C2Cl4S2 (space group P21/c) was studied in GW (G0W0 from HSE06), where its computed lowest direct bandgap equals 5.924 eV.

Within MS-B86bl, ordered Hf1.5Zr0.5SnC (space group #156) is found to have a DOS near EF (about ±0.2 eV) of 0.369 states/eV per atom.

Within PET-OMAD-S (machine-learned potential), zinc-blende MgSe (space group F-43m) (at 0.5 GPa) (remark: without LO-TO splitting) is found to have a highest-frequency Γ mode without LO–TO splitting of 270 cm-1.

Within DFT (r2SCAN), ordered Ge0.125Si0.875 (space group #115) (+1.5% biaxial strain in the (001) plane) is found to have a length of lattice vector a of 3.926 Å, a lattice parameter c of 10.79 Å, a density of 2.688 g/cc, a mean distance to the closest neighbouring atom of 2.377 Å, a minimum first-shell coordination distance d_min of Si of 2.372 Å and a longest Si bond length in the first coordination shell of 2.404 Å.

Within BEEF-vdW, Ba2Ca2GaSn (space group #2) is found to have a DOS near EF (about ±0.4 eV) of 0.810 states/eV per atom and an alloy formation enthalpy from the C2/m parent compounds BaCaGa and BaCaSn of -7.178 meV atom⁻¹.

Within DFT (r2SCAN), BaTiTa2O8 (space group #164) is found to have an electron band mass of 1.44 m0.

Within PET-OMat-S (machine-learned potential), CoGe2 (space group Cmce) (-0.75% biaxial strain in the (001) plane) is found to have a minimum optical phonon frequency ω_min at the Γ point (imaginary modes negative) of 108.9 cm-1.

Within DFT (PBEsol), ScAgSSe (space group #160) is found to have a Debye temperature (elastic) of 242.1 K.

AgAl (space group P4/nmm) was studied in DFT (r2SCAN), where its computed band gap Eg equals 0.00 eV.

Ba2SrMg (space group P4/mmm) (on the lattice of Ba2SrZn) was studied in DFT (PBEsol), where its DOS near EF (about ±0.2 eV) equals 1.276 states/eV per atom, its isotropically averaged Drude plasma energy equals 2.658 eV, its basal-plane Drude plasma energy ħω_p equals 2.990 eV, its unscreened plasma frequency along c equals 1.821 eV, its (ρλ)_avg over directions equals 22.62 10⁻¹⁶ Ω m² and its in-plane ρλ product equals 18.09 10⁻¹⁶ Ω m².

Within B3LYP, CsBaBr3 (space group #167) is found to have a largest normal-mode wavenumber at the simulation cell's Brillouin-zone center of 133.8 cm-1.

Mg2WCu3 (space group #123) was studied in DFT (r2SCAN), where its mean atomic volume equals 14.4 Å³/atom.

ordered Cd0.5Zn0.5Se0.75Te0.25 (space group #6) was studied in LAK (remark: doubtful: it includes the strain energy of another functional's geometry), where its ΔEf equals -0.77 eV per atom.

RuPtAl2 (space group #123) was studied in DFT (r2SCAN), where its length of lattice vector a equals 4.176 Å, its lattice parameter c equals 3.121 Å, its density equals 10.68 g/cc and its mean distance to the closest neighbouring atom equals 2.607 Å.

Within DFT (r2SCAN), La3CuNi (space group #63) is found to have a ΔEf of -0.11 eV per atom.

Within hybrid DFT (HSE06), CdSn (space group #221) (on the lattice of InSn) is found to have a DOS near EF (about ±0.2 eV) of 0.429 states/eV per atom and an average electron speed at the Fermi level of 13.92 10⁵ m/s.

ZnIn2SnO6 (space group #146) (+2.4% uniaxial strain along [0001]) was studied in r2SCAN0, where its computed band gap Eg equals 4.03 eV.

Fr3ScF6 (space group I4/m) was studied in r2SCAN+SOC, where its ΔEf equals -3.50 eV per atom.

Within DFT (r2SCAN), Ca2HgZnSe4 (space group R3m) is found to have a reciprocal of the direction-averaged inverse hole effective mass of 0.320 m0.

Within PET-MAD-S 1.6 (machine-learned potential), NbWGeC3 (space group #156) (remark: without LO-TO splitting) is found to have a highest-frequency Γ mode without LO–TO splitting of 705 cm-1.

reidite (ZrSiO4) (space group #88) (at 5 GPa) was studied in DFT (r2SCAN), where its length of lattice vector a equals 4.714 Å, its lattice parameter c equals 10.44 Å, its density equals 5.249 g/cc, its mean distance to the closest neighbouring atom equals 1.725 Å, its minimum first-shell coordination distance d_min of Zr equals 2.139 Å and its longest Zr bond length in the first coordination shell equals 2.250 Å. In experiments on ZrSiO4 (reidite, scheelite type, I41/a) at ambient pressure, the density is 5.16 g/cm³. In experiments on ZrSiO4 (scheelite type, I41/a) at ambient pressure, a = 4.73, c = 10.48 Å.

Within hybrid DFT (HSE06), RbICl2 (space group #166) (remark: without LO-TO splitting) is found to have a highest-frequency Γ mode without LO–TO splitting of 269 cm-1.

NbMoSi2 (space group Imm2) (on the lattice of NbMoAs2) was studied in hybrid DFT (HSE06), where its DOS near EF (about ±0.2 eV) equals 0.456 states/eV per atom and its average electron speed at the Fermi level equals 4.019 10⁵ m/s.

Within hybrid DFT (HSE06), PdV2O6 (space group C2/m) is found to have a computed band gap Eg of 2.70 eV.